First-principles data

Within transition-state theory on optB88-vdW//r²SCAN+rVV10, the reaction [C4H10O3P]H* + HfCp2Me2 → [C4H10O3P]Hf(C5H5)2Me* + CH4 (HfCp2Me2 = bis(cyclopentadienyl)dimethylhafnium) at a full inhibitor layer of butylphosphonic acid (bound by BuPO3H2 → PC4H10O3* + ½ H2; 5.4 per nm²) on clean (110) surface of tungsten (at a gas pressure of 10 Pa, in a 1.48 nm² simulation cell) (remark: not checked against measurements; from a constrained structure, not a true saddle; the final products' energy is unknown; with estimated vibrations) is found to have a log10 of the site-normalised net rate (s⁻¹) at 150 °C, parallel reactions not considered of -53.0, a log10 of the site-normalised net rate (s⁻¹) at 250 °C, parallel reactions not considered of -43.6 and a log10 of the site-normalised net rate (s⁻¹) at 350 °C, parallel reactions not considered of -37.2.

Within transition-state theory on optB88-vdW//r²SCAN+rVV10, the reaction Ru(tmm)(CO)3 → Ru(tmm)(CO)2* + CO* (Ru(tmm)(CO)3 = tricarbonyl(trimethylenemethane)ruthenium) at a full inhibitor layer of trichloro(propyl)silane (bound by Si(nPr)Cl3 → SiC3H7Cl2* + Cl*; 2.0 per nm²) on clean (111) surface of copper (at a gas pressure of 10 Pa, in a 1.48 nm² simulation cell) (remark: not checked against measurements; a spectator ligand has slipped on or left its metal; the inhibitors move aside, over an unknown barrier; the product can fall back, so it assumes a further step that takes 1 s; with estimated vibrations) is found to have a log10 of the site-normalised net rate (s⁻¹) at 150 °C, parallel reactions not considered of -31.3, a log10 of the site-normalised net rate (s⁻¹) at 250 °C, parallel reactions not considered of -27.9 and a log10 of the site-normalised net rate (s⁻¹) at 350 °C, parallel reactions not considered of -25.5.

Within transition-state theory on rev-vdW-DF2//r²SCAN+rVV10, the reaction Mo(CO)6 → Mo(CO)5* + CO at a full inhibitor layer of butanoic acid (bound by nPrCOOH + OH* → C4H7O2* + H2O; 4.5 per nm²) on amorphous Al2O3 with 7.2 OH/nm² (at a gas pressure of 10 Pa, in a 1.11 nm² simulation cell) (remark: not checked against measurements; a surface atom is drawn up, over an unknown barrier; from a constrained structure, not a true saddle; one patch of a glass that a learned potential made; the final products' energy is unknown; the slab has a lower form; with estimated vibrations) is found to have a log10 of the site-normalised net rate (s⁻¹) at 150 °C, parallel reactions not considered of -58.6, a log10 of the site-normalised net rate (s⁻¹) at 250 °C, parallel reactions not considered of -47.5 and a log10 of the site-normalised net rate (s⁻¹) at 350 °C, parallel reactions not considered of -39.9.

Within transition-state theory on rev-vdW-DF2//r²SCAN+rVV10, the reaction O-H* + HfCp2Me2 → O-Hf(C5H5)2Me* + CH4 (HfCp2Me2 = bis(cyclopentadienyl)dimethylhafnium) on methylated a-SiO2 slab modeling SiOCH, bearing 2.8 Si-CH3 groups and 1.4 OH groups per nm² (at a gas pressure of 10 Pa, in a 1.45 nm² simulation cell) (remark: this method missed its lab check on sticking probabilities; one patch of a glass that a learned potential made; the slab may have a lower form) is found to have a log10 of the site-normalised net rate (s⁻¹) at 150 °C, parallel reactions not considered of -0.4, a log10 of the site-normalised net rate (s⁻¹) at 250 °C, parallel reactions not considered of -0.9, a log10 of the site-normalised net rate (s⁻¹) at 350 °C, parallel reactions not considered of -1.2 and a log10 of the site-normalised net rate (s⁻¹) at 450 °C, parallel reactions not considered of -1.4.

Within transition-state theory on r²SCAN+rVV10, the reaction IiPr → C9H15N2* + H* (by C-H scission, with the H going to the surface's N; IiPr = 1,3-diisopropylimidazol-2-ylidene) on pristine TiN(100) (at a gas pressure of 10 Pa, in a 1.16 nm² simulation cell) (remark: this method missed its lab check on sticking probabilities; crowded by its periodic images; the product can fall back, so it assumes a further step that takes 1 s; with estimated vibrations) is found to have a log10 of the site-normalised net rate (s⁻¹) at 150 °C, parallel reactions not considered of -9.6, a log10 of the site-normalised net rate (s⁻¹) at 250 °C, parallel reactions not considered of -8.0, a log10 of the site-normalised net rate (s⁻¹) at 350 °C, parallel reactions not considered of -7.1 and a log10 of the site-normalised net rate (s⁻¹) at 450 °C, parallel reactions not considered of -7.8.

Within transition-state theory on r²SCAN+rVV10, the reaction [C4H10O3P]H* + HfCl4 → [C4H10O3P]HfCl3* + HCl at a full inhibitor layer of butylphosphonic acid (bound by BuPO3H2 → PC4H10O3* + ½ H2; 5.7 per nm²) on clean (0001) surface of ruthenium (at a gas pressure of 10 Pa, in a 1.57 nm² simulation cell) (remark: not checked against measurements; a chelated product may be lower; a higher saddle may lie on the way; an unconfirmed saddle; the reference layer relaxed to a lower form; the separated products may be too high; with estimated vibrations) is found to have a log10 of the site-normalised net rate (s⁻¹) at 150 °C, parallel reactions not considered of -18.0, a log10 of the site-normalised net rate (s⁻¹) at 250 °C, parallel reactions not considered of -14.2 and a log10 of the site-normalised net rate (s⁻¹) at 350 °C, parallel reactions not considered of -11.6.

Within transition-state theory on ωB97M-V//r²SCAN+rVV10, the reaction Ru(tmm)(CO)3 → Ru(tmm)(CO)2* + CO (Ru(tmm)(CO)3 = tricarbonyl(trimethylenemethane)ruthenium) at a full inhibitor layer of aniline (bound by aniline + OH* → C6H6N* + H2O; 2.3 per nm²), less one molecule per cell, on hydroxylated m-ZrO2(-111) with 4.5 bridging OH/nm² (at a gas pressure of 10 Pa, in a 1.33 nm² simulation cell) (remark: not checked against measurements; an unconfirmed saddle; with estimated vibrations) is found to have a log10 of the site-normalised net rate (s⁻¹) at 150 °C, parallel reactions not considered of -9.2, a log10 of the site-normalised net rate (s⁻¹) at 250 °C, parallel reactions not considered of -7.3 and a log10 of the site-normalised net rate (s⁻¹) at 350 °C, parallel reactions not considered of -6.1.

Within transition-state theory on HSE06-D3(BJ)//r²SCAN+rVV10, the reaction O-H* + MoCl5 → O-MoCl4* + HCl at a full inhibitor layer of 3-hexyne (bound by hexyne + H* → C6H11*; 2.5 per nm²) on amorphous HfO2 with 6.7 OH per nm² (1.19 nm² cell, gas at 10 Pa) (remark: not checked against measurements; an unconfirmed saddle; one patch of a glass that a learned potential made; the adsorbed precursor is ionized, so this holds only at about one per cell; with estimated vibrations) is found to have a log10 of the site-normalised net rate (s⁻¹) at 250 °C, parallel reactions not considered of 2.8, a log10 of the site-normalised net rate (s⁻¹) at 400 °C, parallel reactions not considered of 2.1 and a log10 of the site-normalised net rate (s⁻¹) at 550 °C, parallel reactions not considered of 1.6.

The reaction N-H* + Si2H6 → N-SiH2(SiH3)* + H2 on amorphous Si3N4 with 4.3 NH2 and 4.3 NH per 100 Å² of surface (at a gas pressure of 10 Pa, in a 1.16 nm² simulation cell) was studied in transition-state theory on HSE06-D3(BJ)//r²SCAN+rVV10 (remark: r2SCAN+rVV10 missed its lab check on sticking probabilities; a lower path may exist; its edge-sharing tetrahedra may be unusually reactive; one patch of a glass that a learned potential made; the slab has a lower form), where its log10 of the site-normalised net rate (s⁻¹) at 150 °C, parallel reactions not considered equals -8.3, its log10 of the site-normalised net rate (s⁻¹) at 250 °C, parallel reactions not considered equals -6.7, its log10 of the site-normalised net rate (s⁻¹) at 350 °C, parallel reactions not considered equals -5.6 and its log10 of the site-normalised net rate (s⁻¹) at 450 °C, parallel reactions not considered equals -4.9.

The reaction [C6H5N]H* + Mo(NMe2)4 → [C6H5N]Mo(NMe2)3* + HNMe2 (Mo(NMe2)4 = tetrakis(dimethylamido)molybdenum) at a full inhibitor layer of aniline (bound by aniline → C6H6N* + ½ H2; 2.6 per nm²) on clean (110) surface of molybdenum (at a gas pressure of 10 Pa, in a 1.54 nm² simulation cell) was studied in transition-state theory on r²SCAN+rVV10 (remark: not checked against measurements; with estimated vibrations), where its log10 of the site-normalised net rate (s⁻¹) at 150 °C, parallel reactions not considered equals -16.1, its log10 of the site-normalised net rate (s⁻¹) at 250 °C, parallel reactions not considered equals -14.1 and its log10 of the site-normalised net rate (s⁻¹) at 350 °C, parallel reactions not considered equals -12.7.

The reaction C3H9OSi* + H2 → C3H10OSi + H* at a full inhibitor layer of (dimethylamino)trimethylsilane (bound by SiMe3(NMe2) + H* → SiC3H9* + C2H7N; 2.8 per nm²) on Cu2O(100) with a bridging OH density of 5.6 nm⁻², as a model of the native oxide on Cu (at a gas pressure of 10 Pa, in a 1.43 nm² simulation cell) was studied in transition-state theory on rev-vdW-DF2//r²SCAN+rVV10 (remark: r2SCAN+rVV10 missed its lab check on layers' densities and losses; a higher saddle may lie on the way), where its log10 of the site-normalised net rate (s⁻¹) at 150 °C, parallel reactions not considered equals -7.8, its log10 of the site-normalised net rate (s⁻¹) at 250 °C, parallel reactions not considered equals -5.7, its log10 of the site-normalised net rate (s⁻¹) at 350 °C, parallel reactions not considered equals -4.3 and its log10 of the site-normalised net rate (s⁻¹) at 450 °C, parallel reactions not considered equals -3.3.